Q: What does r²SCAN+rVV10 give for triclinic C6H14F2N2O10Sn2 in P-1 (pressure: 1 GPa)?
A: The longest center-to-vertex distance in the O coordination polyhedron is 1.274 Å and the volumetric change is -3.619 %.

Q: What does DFT (r2SCAN) give for triclinic Cd4Hf3SnO12 in P-1 (uniaxial strain ε = -1.5% along [001])?
A: The longest center-to-vertex distance in the O coordination polyhedron is 2.421 Å and the avg. transverse strain ε_T is 0.386 %.

Task: estimate the hybrid DFT (HSE06) result for orthorhombic CaZn2O3 in Immm.
Answer: longest center-to-vertex distance in the O coordination polyhedron 2.127 Å

Task: estimate the rVV10 result for monoclinic C10H24P2O4 in C2/m (uniaxial strain ε = +2% along [001]).
Answer: longest center-to-vertex distance in the O coordination polyhedron 1.270 Å and avg. transverse strain ε_T -0.777 %